DFT results

- w-aluminum nitride, Hf_Al-C_N pair, charge -1, spin 1/2, about Cs symmetry, nucleus: C with 3 Al at 1.90 to 1.91 Å and 1 Hf at 2.05 Å, part of the defect, 2.05 Å from the atom with the most spin: DD-PBE0 on HSE06 geometries Voronoi atomic spin population ρ 0.019 electrons
- F-43m 3C-SiC with Mn impurities filling 3.12% of the C sites (N_Mn = 1.5×10²¹ cm⁻³), neutral dopant array, unrelaxed cell (undoped r2SCAN lattice), site symmetry m, SOC off: HSE06 on r²SCAN geometries (remark: not checked against measurements; another form is close in energy, and other methods may prefer it) total magnetization per dopant atom 1 μ_B, spin magnetic moment at the Mn site 1.46 μ_B, magnetization on the sites adjacent to Mn -0.18 μ_B